Simulation summary

Task: estimate the HSE06 on r²SCAN geometries result for an In atom (bonded to 6 O; 3.97 Å from the defect) at interstitial H (charge +1; as a hydroxyl; nearest metals In at 2.6 Å, In at 2.8 Å, In at 2.8 Å, Ga at 3.3 Å and In at 3.6 Å) in a-InGaO (In:Ga = 2:1) (remark: such values missed their lab check, which had only other elements; a learned potential made the glass).
Answer: ¹¹⁵In C_Q -373 MHz

Q: What does HSE06 ΔSCF on r²SCAN+rVV10 geometries give for a C atom (in C3H9Si; bonded to 3 H and Si; one of 3 alike) of reacted SiMe3Cl (split into C3H9Si (on O) and Cl (on Zr)) on hydroxylated monoclinic ZrO2(001), with 7.5 bridging OH per nm² (coverage 0.93 per nm²) (remark: its lab check passed, but had no case like this; other products may be lower)?
A: The EB(C 1s) (adsorbate-free surface E_vac = 0, calibrated to one experimental line) is 288.82 eV.